First-principles data

gaseous Cr(CO)4(NH3), name: amminetetracarbonylchromium by G0W0@ωB97X-D3(BJ)//ωB97X-D3(BJ) (remark: not checked against measurements) -> binding energy of occupied level 13 (counted from the highest, with levels of like energy grouped) 18.4 eV, binding energy of occupied level 14 (counted from the highest, with levels of like energy grouped) 18.4 eV, binding energy of occupied level 15 (counted from the highest, with levels of like energy grouped) 18.7 eV, binding energy of occupied level 16 (counted from the highest, with levels of like energy grouped) 29.6 eV, binding energy of occupied level 17 (counted from the highest, with levels of like energy grouped) 33.3 eV, binding energy of occupied level 18 (counted from the highest, with levels of like energy grouped) 34.0 eV
amorphous phase of TiO$_2$, one N2 molecule, at one cell's bottleneck, in a ring of 7 Ti and 7 O atoms, centred 0.75 Å from the nearest atom of the undisturbed glass, closest contact N to O 2.07 Å by r²SCAN+rVV10 (remark: a learned potential made the glass; bonds of the glass change; a lower path may be missing) -> length of the hop over the barrier 3.6 Å, largest net move of an atom of the glass in the hop over the barrier 0.8 Å, barrier of that single hop from its shallower side (at coarser settings) 0.78 eV, barrier of that single hop from its deeper side (at coarser settings) 1.43 eV
zinc-blende ZnS(110) with 1 ML of H$_2$S (one per surface Zn), one-third dissociated into SH and H, band of the S-H stretch of weakly hydrogen-bonded SH2 bonded to Zn (the higher in wavenumber of 2 such; one mode per cell) at the reacting site before the step S-H* + MoO2Cl2 → S-MoO2Cl* + HCl, 1.2 nm² per periodic cell by r²SCAN+rVV10 (remark: not checked against measurements) -> infrared intensity (per cell, field normal to the surface) 23 km/mol
Cu$_2$Al$_3$ (P$\bar{3}$m1), freestanding 0.41 nm thick membrane with (11$\bar{2}$0) surface orientation, made, 2-atomic-layer-thick film by PBEsol on rescaled r²SCAN geometries (remark: this method missed its lab check on elements' work functions) -> work function 4.52 eV
4H-SiC (P63mc), interstitial Ti, 4H polytype, charge +4 by DFT (r2SCAN) (remark: such values missed their lab check; the frozen core may make Si's shifts 10 to 20% too large) -> initial-state Si 2p binding-energy shift from the perfect crystal (mean over 3 atoms 2.3 Å from the defect's centre) 2.40 eV, initial-state Si 2p binding-energy shift from the perfect crystal (mean over 3 atoms 2.5 Å from the defect's centre) 2.15 eV
monoclinic ZrO2 (P21/c), Ge on Zr's site next to Si on Zr's site, charge +1, spin 1/2, about C1 symmetry, nucleus: Zr with 7 O at 2.00 to 2.44 Å, 2.12 Å from the atom with the most spin by DD-PBE0 on HSE06 geometries (remark: the isotropic part is numerically unsure by about 3 MHz; the isotropic part lacks core polarization) -> isotropic ⁹¹Zr hyperfine coupling a 11.5 MHz
ordered Hf$_{0.5}$Zr$_{0.5}$O$_2$ (Pc), silicon–tantalum defect pair ($\mathrm{Si_{Hf}}$–$\mathrm{Ta_{Hf}}$), polar orthorhombic phase, Hf and Zr in alternate (001) planes, charge +1, C1 symmetry, local vibrational mode: the 3rd highest of 3 by DFT (r2SCAN) (remark: its lab check passed, but had no case like this; may lie within the host's longitudinal optical band) -> harmonic wavenumber 819 cm-1, harmonic wavenumber (³⁰Si in place of ²⁸Si at the defect's Si) 809 cm-1, harmonic wavenumber (¹⁸O in place of ¹⁶O at an O 1.68 Å from the defect's Si) 810 cm-1
clean Au(100) surface after uptake of 8.9 S atoms/nm², removal of one surface atom as Au(g), 1.34 nm² slab cell by RPBE//r²SCAN+rVV10 (remark: not checked against measurements; a rebuilt layer, which a real surface needn't reach; an upper bound) -> removal energy (at the easiest site found, with any ligands taken from the surface) 2.21 eV
α-cristobalite SiO$_2$(101) surface with 4.9 single silanol groups/nm², reaction Zn-O-H* + GaMe3 → Zn-O-GaMe2* + CH4 (next cycle's ligand exchange; following O-H* + ZnMe2 → O-ZnMe* + CH4 and then O-ZnMe* + H2O → O-Zn(OH)* + CH4; the grafted Zn is bonded to one O and one OH of the surface), A$_{cell}$ = 1.63 nm² by HSE06-D3(BJ)//r²SCAN+rVV10 with a ωB97M-V cluster correction (remark: r2SCAN+rVV10 missed its lab check on barriers; a higher saddle may lie on the way; a lower path may exist) -> activation barrier (from the adsorbed state) 1.34 eV, transition-state energy (relative to the separated reactants) 0.20 eV, reverse barrier (from the adsorbed products) 1.53 eV
amorphous In-Ga-O with In:Ga = 2:1, In atom (bonded to 7 O; to 6 O without the defect; 3.25 Å from the defect) at interstitial H (charge -1; as a hydroxyl; nearest metals Ga at 2.6 Å, In at 2.7 Å, In at 2.7 Å, In at 2.8 Å and Ga at 3.0 Å) by HSE06 on r²SCAN geometries (remark: such values missed their lab check, which had only other elements; a learned potential made the glass; it may ionize in a larger cell; metals trap two of the electrons, and in HSE06 such forms are almost never as stable as charge +1) -> quadrupole coupling C_Q of ¹¹⁵In -230 MHz
clean Mo(110) surface, gain peak (mostly the symmetric C-H stretch of CH3 bonded to C) in the infrared difference spectrum (after less before, reacting groups only, field normal to the surface, 20 cm-1 line width) of the step SiH3(NiPr2) → SiH3* + NiPr2*, 1.1 nm² per periodic cell by r²SCAN+rVV10 (remark: such values missed their lab check in r2SCAN+rVV10; the product may have lower forms) -> harmonic wavenumber 3020 cm-1
the reaction Ir(EtCp)(chd)* + O* → Ir(EtCp)* + cyclo[CH(O)CHCH2CH2CHCH]* on Ir(211) precovered with 7.7 O per nm², 1.82 nm² cell, chd: 1,3-cyclohexadiene by harmonic transition-state theory on r²SCAN+rVV10//rev-vdW-DF2 (remark: the same calculation in rev-vdW-DF2 missed its lab check on clean surfaces' barriers; an adsorbate's ring lies on the surface, and has nearly left its metal; the barrier may be too high, as the path starts above the reactants' lowest state; the path may rise further; only an estimate, as no saddle converged; may be too fast, as any rise to the separated fragments isn't counted; further bonds break past the saddle) -> log10 of the forward rate constant in s⁻¹ (200 °C, per site at unit coverages) -25.7, log10 of the forward rate constant in s⁻¹ (300 °C, per site at unit coverages) -18.4, log10 of the forward rate constant in s⁻¹ (400 °C, per site at unit coverages) -13.2
short-circuited metal-ferroelectric-metal capacitor with (001)-oriented Pca21 Hf$_{0.5}$Zr$_{0.5}$O$_2$ and RuAl(110) electrodes, 8 cation planes thick, ordered alloy, CsCl-type RuAl strained to fit the film, abrupt single-domain model, polarization counted from cubic fluorite, with 1/2 O removed and 1/2 F added for each outermost cation at its top interface, polarized toward the top interface, at the interface that the polarization points away from by r²SCAN+rVV10 (remark: not checked against measurements) -> areal density of contacts from the film's Zr to the electrode's Al 2.5 per nm², shortest length of contacts from the film's Zr to the electrode's Al 2.96 Å, mean length of contacts from the film's Zr to the electrode's Al 2.99 Å, areal density of contacts from the film's Hf to the electrode's Al 5.0 per nm², shortest length of contacts from the film's Hf to the electrode's Al 3.08 Å, mean length of contacts from the film's Hf to the electrode's Al 3.24 Å
reaction Si2Cl6* → 2 SiCl3* on Si-terminated C54-TiSi2(111) precovered with 8.8 Si per nm², slab cell with a surface area of 1.36 nm² by RPBE//rev-vdW-DF2 (remark: DFT didn't follow the whole path; the clean surface's value is doubtful) -> energy of the transition state less that on the clean surface, both relative to the gas 0.14 eV
reaction Hf(cyclo[CCHCHCHCH])(N(CH3)2)3* → Hf(N(CH3)2)3* + cyclo[CCHCHCHCH]* on Hf/N-terminated HfN(100) by optB88-vdW//rev-vdW-DF2 (remark: this method puts whole depositions too far uphill; an adsorbate's ring lies on the surface, and has nearly left its metal) -> reaction energy (each species adsorbed separately) 0.66 eV
tungsten carbide (WC) (P$\bar{6}$m2), vacancy-mediated migration of rhenium, substituting for W, as a complex with a vacant W site by PBEsol on r²SCAN geometries (remark: the same calculation in r2SCAN missed its lab check) -> activation energy of diffusion at a fixed vacancy concentration 4.09 eV